1. half-Heusler TiIrSb, at 600 K: r2SCAN median mean free path of heat-carrying phonons 41 nm, median heat-carrier speed 2.5 km s⁻¹, median phonon scattering time for heat-carrying modes 16 ps
2. Ca₃ZnMnO₆ (R3̄c), at 600 K: r²SCAN+U median mean free path of heat-carrying phonons 5.4 nm, median heat-carrier speed 3.5 km s⁻¹, median phonon scattering time for heat-carrying modes 1.4 ps
3. K6CdO4 (P63mc), at 300 K: r2SCAN median mean free path of heat-carrying phonons 24 nm, median heat-carrier speed 2.1 km s⁻¹, median phonon scattering time for heat-carrying modes 8.9 ps
4. CuMg5O6 (C2/m), at 300 K: r2SCAN median mean free path of heat-carrying phonons 52 nm, median heat-carrier speed 5.2 km s⁻¹, median phonon scattering time for heat-carrying modes 9.8 ps
5. LaZn₂PN₄ (I4̄2m), at 600 K: r2SCAN median mean free path of heat-carrying phonons 26 nm, median heat-carrier speed 3.4 km s⁻¹, median phonon scattering time for heat-carrying modes 6.5 ps
6. VSe₄ (C2/c), at 300 K: r²SCAN+rVV10 median mean free path of heat-carrying phonons 32 nm, median heat-carrier speed 2.1 km s⁻¹, median phonon scattering time for heat-carrying modes 14 ps
7. La2Cl5 (P21/m), at 300 K: r²SCAN+rVV10 median mean free path of heat-carrying phonons 29 nm, median heat-carrier speed 2.0 km s⁻¹, median phonon scattering time for heat-carrying modes 12 ps
8. Mg₃MnO₂(BO₃)₂ (C2/m), at 600 K: r²SCAN+U median mean free path of heat-carrying phonons 14 nm, median heat-carrier speed 4.4 km s⁻¹, median phonon scattering time for heat-carrying modes 3.0 ps
9. TaTe4 (P4/ncc), at 600 K: r²SCAN+rVV10 median mean free path of heat-carrying phonons 36 nm, median heat-carrier speed 2.0 km s⁻¹, median phonon scattering time for heat-carrying modes 18 ps
10. Ni₂FePdO₆ (R3), at 300 K: r²SCAN+U median mean free path of heat-carrying phonons 64 nm, median heat-carrier speed 3.5 km s⁻¹, median phonon scattering time for heat-carrying modes 17 ps
11. LiSrBi (Pnma), at 300 K: r²SCAN+rVV10 median mean free path of heat-carrying phonons 26 nm, median heat-carrier speed 1.6 km s⁻¹, median phonon scattering time for heat-carrying modes 18 ps
12. molybdenum, at 600 K: r2SCAN median mean free path of heat-carrying phonons 53 nm, median heat-carrier speed 3.0 km s⁻¹, median phonon scattering time for heat-carrying modes 13 ps
13. PtP₂O₆ (Pmna), at 300 K: r2SCAN median mean free path of heat-carrying phonons 78 nm, median heat-carrier speed 2.6 km s⁻¹, median phonon scattering time for heat-carrying modes 31 ps
14. BaSrZnS3 (Pnma), at 300 K: r²SCAN+rVV10 median mean free path of heat-carrying phonons 28 nm, median heat-carrier speed 2.4 km s⁻¹, median phonon scattering time for heat-carrying modes 12 ps
15. MgCd3O4 (P-43m), at 300 K: r2SCAN median mean free path of heat-carrying phonons 54 nm, median heat-carrier speed 2.2 km s⁻¹, median phonon scattering time for heat-carrying modes 21 ps
16. Mn2HfSe6 (C2/m), at 600 K: r²SCAN+rVV10 median mean free path of heat-carrying phonons 29 nm, median heat-carrier speed 1.9 km s⁻¹, median phonon scattering time for heat-carrying modes 13 ps